Computed values

According to MACE-MPA-0 (machine-learned potential), Pd₁₂NiSn₃ [P4/mmm] has a c44 of 72.50 GPa, a Poisson's ratio νH in the Hill approximation of 0.339, an aggregate compressional wave velocity VP of 4.454 km/s, a transverse sound velocity vt of the polycrystalline aggregate of 2.198 km/s and a ΘD (elastic) of 291.0 K.

According to HSE12s, BaYMn₄P₄ [P4/mmm] (at a pressure of 3 GPa) (remark: doubtful) has a c44 of 15.74 GPa, a Poisson's ratio νH in the Hill approximation of 0.297, an aggregate compressional wave velocity VP of 4.742 km/s, a transverse sound velocity vt of the polycrystalline aggregate of 2.548 km/s and a ΘD (elastic) of 313.9 K.

At the MACE-MPA-0 (machine-learned potential) level, AlB4NP4 [R3m] shows a c44 of 41.02 GPa, a Poisson's ratio νH in the Hill approximation of 0.361, an empirically predicted hardness HV of 6.881 GPa, an aggregate compressional wave velocity VP of 8.394 km/s, a transverse sound velocity vt of the polycrystalline aggregate of 3.914 km/s and a ΘD (elastic) of 579.3 K.

According to PET-OMat-S (machine-learned potential), BaMg2Ni3 [P4/mmm] has a c44 of 14.51 GPa and a Poisson's ratio νH in the Hill approximation of 0.406.

According to MACE-MPA-0 (machine-learned potential), CoNi₂ [P3̄m1] has a c44 of 90.61 GPa, a Poisson's ratio νH in the Hill approximation of 0.290, an aggregate compressional wave velocity VP of 6.238 km/s, a transverse sound velocity vt of the polycrystalline aggregate of 3.394 km/s and a ΘD (elastic) of 507.4 K.

At the Stillinger-Weber (force field) level, Hg₄SSe₂Te [P4̄m2] shows a c44 of 22.19 GPa, a Poisson's ratio νH in the Hill approximation of 0.347, an aggregate compressional wave velocity VP of 3.029 km/s, a transverse sound velocity vt of the polycrystalline aggregate of 1.466 km/s and a ΘD (elastic) of 160.4 K.

According to PET-OMat-S (machine-learned potential), WRu₂Zn [P4/mmm] has a c44 of 104.6 GPa, a Poisson's ratio νH in the Hill approximation of 0.320, an aggregate compressional wave velocity VP of 5.102 km/s, a transverse sound velocity vt of the polycrystalline aggregate of 2.624 km/s and a ΘD (elastic) of 359.2 K.

At the PET-OMat-S (machine-learned potential) level, EuPt₅ [P6/mmm] shows a c44 of 71.68 GPa, a Poisson's ratio νH in the Hill approximation of 0.312, an aggregate compressional wave velocity VP of 3.936 km/s, a transverse sound velocity vt of the polycrystalline aggregate of 2.059 km/s and a ΘD (elastic) of 257.8 K.

According to MACE-MPA-0 (machine-learned potential), FeCu₄S₅ [I4̄] has a c44 of 30.71 GPa, a Poisson's ratio νH in the Hill approximation of 0.373, an aggregate compressional wave velocity VP of 4.829 km/s, a transverse sound velocity vt of the polycrystalline aggregate of 2.173 km/s and a ΘD (elastic) of 279.1 K.

According to MACE-MPA-0 (machine-learned potential), Sr₂BiSbO₆ [R3̄] has a c44 of 36.23 GPa, a Poisson's ratio νH in the Hill approximation of 0.337, an aggregate compressional wave velocity VP of 5.167 km/s, a transverse sound velocity vt of the polycrystalline aggregate of 2.563 km/s and a ΘD (elastic) of 344.9 K.

According to PET-OMat-S (machine-learned potential), HfTiZr4Sn4 [P4/m] has a c44 of 80.04 GPa, a Poisson's ratio νH in the Hill approximation of 0.264, an aggregate compressional wave velocity VP of 4.842 km/s, a transverse sound velocity vt of the polycrystalline aggregate of 2.743 km/s and a ΘD (elastic) of 322.1 K.

According to PET-OMAD-S (machine-learned potential), Pb₂MgSnTe₄ [R3m] has a c44 of 34.47 GPa, a Poisson's ratio νH in the Hill approximation of 0.282, an aggregate compressional wave velocity VP of 3.128 km/s, a transverse sound velocity vt of the polycrystalline aggregate of 1.725 km/s and a ΘD (elastic) of 182.3 K.

At the PBEsol level, Co4PdCu [P-6] shows a c44 of 75.20 GPa, a Poisson's ratio νH in the Hill approximation of 0.326, an aggregate compressional wave velocity VP of 5.785 km/s, a transverse sound velocity vt of the polycrystalline aggregate of 2.937 km/s and a ΘD (elastic) of 436.1 K.

According to PBEsol, CePdSi [P63/mmc] has a c44 of 40.43 GPa, a Poisson's ratio νH in the Hill approximation of 0.338, an aggregate compressional wave velocity VP of 4.614 km/s, a transverse sound velocity vt of the polycrystalline aggregate of 2.280 km/s and a ΘD (elastic) of 281.5 K.

According to PET-OMat-S (machine-learned potential), La₂Co₁₇ [R3̄m] has a c44 of 55.39 GPa, a Poisson's ratio νH in the Hill approximation of 0.301, an aggregate compressional wave velocity VP of 4.845 km/s, a transverse sound velocity vt of the polycrystalline aggregate of 2.585 km/s and a ΘD (elastic) of 364.0 K.

At the PET-OMat-S (machine-learned potential) level, TiNi₆Ge₆ [P6/mmm] shows a c44 of 63.06 GPa, a Poisson's ratio νH in the Hill approximation of 0.324, an aggregate compressional wave velocity VP of 5.223 km/s, a transverse sound velocity vt of the polycrystalline aggregate of 2.663 km/s and a ΘD (elastic) of 374.7 K.

According to PBEsol, ZrMo₃ [Fm3̄m] (same cell size and shape as TiMo₃) has a c44 of 80.62 GPa, a Poisson's ratio νH in the Hill approximation of 0.346, an aggregate compressional wave velocity VP of 6.459 km/s, a transverse sound velocity vt of the polycrystalline aggregate of 3.131 km/s and a ΘD (elastic) of 422.7 K.

At the SevenNet-0 (machine-learned potential) level, V6WPd [I4/mmm] shows a c44 of 7.88 GPa, a Poisson's ratio νH in the Hill approximation of 0.459, an aggregate compressional wave velocity VP of 5.011 km/s, a transverse sound velocity vt of the polycrystalline aggregate of 1.384 km/s and a ΘD (elastic) of 195.0 K.

At the MACE-MPA-0 (machine-learned potential) level, Sn5Ge10Si [P3m1] shows a c44 of 21.20 GPa, a Poisson's ratio νH in the Hill approximation of 0.315, an empirically predicted hardness HV of 3.746 GPa, an aggregate compressional wave velocity VP of 4.183 km/s, a transverse sound velocity vt of the polycrystalline aggregate of 2.176 km/s and a ΘD (elastic) of 242.6 K.

At the PET-OMAD-S (machine-learned potential) level, Rb₃K₂AuSb₂ [R3̄m] shows a c44 of 4.28 GPa, a Poisson's ratio νH in the Hill approximation of 0.295, an aggregate compressional wave velocity VP of 2.468 km/s, a transverse sound velocity vt of the polycrystalline aggregate of 1.331 km/s and a ΘD (elastic) of 132.2 K.

According to PET-OMAD-S+D3(BJ) (machine-learned potential), SiBiSe3 [R-3] has a c44 of 20.73 GPa and a Poisson's ratio νH in the Hill approximation of 0.295.

According to PET-MAD-S 1.6 (machine-learned potential), V3ZnN2 [P63/mmc] has a c44 of 111.7 GPa, a Poisson's ratio νH in the Hill approximation of 0.258, an aggregate compressional wave velocity VP of 6.947 km/s, a transverse sound velocity vt of the polycrystalline aggregate of 3.970 km/s and a ΘD (elastic) of 598.1 K.

At the PET-OMAD-S (machine-learned potential) level, VTa₈ [I4/mmm] (same cell size and shape as VMo₈) shows a c44 of 51.77 GPa, a Poisson's ratio νH in the Hill approximation of 0.420, an aggregate compressional wave velocity VP of 4.423 km/s, a transverse sound velocity vt of the polycrystalline aggregate of 1.640 km/s and a ΘD (elastic) of 224.4 K.

According to PET-OMat-S (machine-learned potential), Mo₃GaC₂ [P6₃/mmc] has a c44 of 126.8 GPa, a Poisson's ratio νH in the Hill approximation of 0.285, an aggregate compressional wave velocity VP of 6.280 km/s, a transverse sound velocity vt of the polycrystalline aggregate of 3.446 km/s and a ΘD (elastic) of 493.4 K.

According to MACE-MPA-0 (machine-learned potential), Be₂Zn₃SSe₄ [R3m] has a c44 of 27.48 GPa, a Poisson's ratio νH in the Hill approximation of 0.295, an aggregate compressional wave velocity VP of 4.836 km/s, a transverse sound velocity vt of the polycrystalline aggregate of 2.606 km/s and a ΘD (elastic) of 315.9 K.

At the LDA level, cubic AgTaO₃ shows a c44 of 54.93 GPa, a Poisson's ratio νH in the Hill approximation of 0.327, an aggregate compressional wave velocity VP of 6.261 km/s, a transverse sound velocity vt of the polycrystalline aggregate of 3.173 km/s and a ΘD (elastic) of 461.0 K.

According to EAM (force field), Ni₇Pd₂ [P6̄2m] has a c44 of 8.90 GPa, a Poisson's ratio νH in the Hill approximation of 0.410, an aggregate compressional wave velocity VP of 4.272 km/s, a transverse sound velocity vt of the polycrystalline aggregate of 1.671 km/s and a ΘD (elastic) of 244.9 K.

According to MACE-MPA-0 (machine-learned potential), Ti₅WNi₄ [P4/mmm] has a c44 of 46.25 GPa, a Poisson's ratio νH in the Hill approximation of 0.382, an aggregate compressional wave velocity VP of 4.998 km/s, a transverse sound velocity vt of the polycrystalline aggregate of 2.182 km/s and a ΘD (elastic) of 303.6 K.

According to PET-OMat-S (machine-learned potential), BaCo₂Sn₂ [I4/mmm] has a c44 of 29.78 GPa, a Poisson's ratio νH in the Hill approximation of 0.306, an aggregate compressional wave velocity VP of 3.478 km/s, a transverse sound velocity vt of the polycrystalline aggregate of 1.839 km/s and a ΘD (elastic) of 214.1 K.

According to MACE-MPA-0 (machine-learned potential), In3Al2N2Sb3 [R3m] has a c44 of 17.95 GPa, a Poisson's ratio νH in the Hill approximation of 0.371, an aggregate compressional wave velocity VP of 3.829 km/s, a transverse sound velocity vt of the polycrystalline aggregate of 1.736 km/s and a ΘD (elastic) of 199.7 K.

According to SevenNet-l3i5 (machine-learned potential), AgNi₂SbTe₄ [I4̄2m] has a c44 of 3.01 GPa, a Poisson's ratio νH in the Hill approximation of 0.452, an aggregate compressional wave velocity VP of 3.264 km/s, a transverse sound velocity vt of the polycrystalline aggregate of 0.971 km/s and a ΘD (elastic) of 108.2 K.

At the PET-OMat-S (machine-learned potential) level, W4AlGeC2 [P-6m2] shows a c44 of 88.02 GPa, a Poisson's ratio νH in the Hill approximation of 0.336, an aggregate compressional wave velocity VP of 4.820 km/s, a transverse sound velocity vt of the polycrystalline aggregate of 2.395 km/s and a ΘD (elastic) of 336.1 K.